{"compound": "Hf3CrC2N2", "space_group": "P4mm", "system": "+1% biaxial strain in the (001) plane, other dimensions held", "method": "PBE", "density of states within about 0.2 eV of the Fermi level [states/eV per atom]": 0.240, "spin polarisation near the Fermi level [%]": 21.62, "largest spin moment on one atom [μB]": 2.762, "mean in-plane stress, positive in tension [GPa]": 5.520}
{"compound": "zinc-blende HgSe", "space_group": "F-43m", "system": "+0.75% biaxial strain in the (001) plane", "method": "PET-OMAD-S (machine-learned potential)", "lowest optical phonon at the zone centre (negative if imaginary) [cm⁻¹]": 122.0}
{"compound": "GeSi₂O₆", "space_group": "C222", "method": "WC", "remark": "doubtful: it includes the strain energy of another functional's geometry", "formation energy [eV/atom]": -2.34}
{"compound": "MoWS₂Se₂", "space_group": "Pm", "method": "LDA", "hole mass (harmonic mean over directions) [m_e]": 0.801}
{"compound": "trimolybdenum phosphide", "space_group": "I4̄2m", "method": "SCAN", "density of states within about 0.4 eV of the Fermi level [states/eV per atom]": 0.641}
{"compound": "GaScN₂", "space_group": "Fd3̄m", "method": "PBEsol", "formation energy [eV/atom]": -1.07}
{"compound": "ZnCa₂Ge", "space_group": "Fmmm", "method": "vdW-DF-cx", "density of states within about 0.4 eV of the Fermi level [states/eV per atom]": 0.446}
{"compound": "ZrHfCN", "space_group": "P4/mmm", "system": "P = 4.5 GPa", "method": "BLYP", "volume [Å³/atom]": 12.5}
{"compound": "tungsten(IV) telluride", "system": "free-standing 2D crystal", "method": "HSE06", "electron affinity [eV]": 3.28}
{"compound": "manganese selenophosphate", "space_group": "R3̄", "system": "P = 8 GPa", "method": "rSCAN", "net magnetic moment [μB/atom]": 0.00}
{"compound": "MoAsI", "space_group": "Pnma", "system": "P = 4 GPa", "method": "LDA", "volume [Å³/atom]": 20.7}
{"compound": "Cu₂Sb₂Se₅", "system": "free-standing 2D crystal, +2% equibiaxial in-plane strain", "method": "SevenNet-0 (machine-learned potential)", "energy relative to the unstrained cell [meV/atom]": 4.368, "mean in-plane stress, positive in tension [N/m]": 2.323}
{"compound": "wurtzite cadmium(II) telluride", "method": "PET-OMat-S (machine-learned potential)", "shear modulus (Hill average) [GPa]": 12.80, "Young's modulus (Hill average) [GPa]": 33.91, "elastic constant C11 [GPa]": 50.97, "elastic constant C12 [GPa]": 26.75, "elastic constant C13 [GPa]": 19.30, "elastic constant C33 [GPa]": 57.92, "measured": "CdTe (F-43m): shear modulus 14.2 GPa; CdTe (zincblende, F-43m): Young's modulus 37 GPa"}
{"compound": "TiHfNi₂O₆", "space_group": "R3", "system": "-1.6% biaxial strain parallel to (0001)", "method": "PET-OMat-S (machine-learned potential)", "energy relative to the unstrained cell [meV/atom]": 6.620, "mean in-plane stress, positive in tension [GPa]": -6.041}
{"compound": "InGaScAlO6", "space_group": "Cm", "system": "-0.75% biaxial strain in the (001) plane", "method": "PBE", "longest distance from Sc to its first shell of neighbours [Å]": 2.245, "strain normal to the (001) plane [%]": 0.473}
{"compound": "Zn₂SnSe₃", "space_group": "Immm", "method": "PBEsol", "volume [Å³/atom]": 20.8}